B3LYP gives a Sn-on-Al substitution (Sn<sub>Al</sub>) (site 4 of 4) in trigonal ordered AlTe<sub>0.25</sub>Se<sub>0.5</sub>S<sub>0.25</sub> (space group P3m1) (under +0.75% of biaxial strain in the (0001) plane (on the ordered crystal's own axes), 6.25% Sn) (remark: doubtful) a net spin moment of the cell of 0.500 μB and a largest spin moment on one atom of 0.038 μB.

DFT-PBEsol predicts that a Pb-on-In substitution (Pb<sub>In</sub>) in rhombohedral InGaMgO<sub>4</sub> (space group R3m) (1 in 4) (remark: doubtful) has a net spin moment of the cell of 0.125 μB and a largest spin moment on one atom of 0.019 μB.

r2SCAN+D4 gives Bi substituting for S in S (space group P3121) (1 in 27) a net spin moment of the cell of 1 μB and a largest spin moment on one atom of 0.394 μB.

DFT-PBEsol predicts that neutral interstitial H (H<sub>i</sub>) in cubic ordered Mg<sub>0.5</sub>Zn<sub>0.5</sub>Al<sub>2</sub>O<sub>4</sub> (space group F-43m) (28-atom cell) has a net spin moment of the cell of 1 μB and a largest spin moment on one atom of 0.297 μB.

r2SCAN+rVV10 gives a neutral vacant Zr site (Va<sub>Zr</sub>) in cubic Zr<sub>3</sub>SiO<sub>8</sub> (space group P-43m) (48-atom cell) a net spin moment of the cell of 4 μB and a largest spin moment on one atom of 0.656 μB.

DFT-PBEsol predicts that a neutral vacant Mo site (Va<sub>Mo</sub>) in rhombohedral Mg<sub>2</sub>TaMoO<sub>6</sub> (space group R3) (40-atom cell) (remark: not the ground state) has a net spin moment of the cell of 6.001 μB and a largest spin moment on one atom of 1.535 μB.

DFT (LDA) predicts that Fe substituting for Mo in 2H-MoS2 (space group P63/mmc) (1 in 8) has a net spin moment of the cell of 2 μB and a largest spin moment on one atom of 1.710 μB.

DFT-PBE predicts that a neutral vacant B site (Va<sub>B</sub>) in cristobalite-type boron phosphate (30-atom cell) has a net spin moment of the cell of 3 μB and a largest spin moment on one atom of 0.352 μB.

DFT-PBEsol gives Sb substituting for Se (site 7 of 7) in BaGa4Se7 (space group Pc) (1 in 14) (remark: doubtful) a net spin moment of the cell of 0.333 μB and a largest spin moment on one atom of 0.063 μB.

DFT-PBEsol gives a Sc-on-Hf substitution (Sc<sub>Hf</sub>) in anatase hafnium oxide (1 in 10) a net spin moment of the cell of 1 μB and a largest spin moment on one atom of 0.076 μB.

DFT (LDA) predicts that a neutral vacant N site (Va<sub>N</sub>) (site 7 of 8) in monoclinic ordered Sn<sub>0.5</sub>Ge<sub>0.5</sub>Si<sub>2</sub>N<sub>4</sub> (space group Pm) (28-atom cell) (remark: doubtful: the moment doesn't fit the electron count, so bands are partly filled on this k-mesh) has a net spin moment of the cell of 0.500 μB and a largest spin moment on one atom of 0.183 μB.

vdW-DF-C09 gives a neutral Pd-on-Li antisite in Li2PdH4 (space group I4/mmm) (28-atom cell) (remark: doubtful) a net spin moment of the cell of 0.005 μB and a largest spin moment on one atom of 0.002 μB.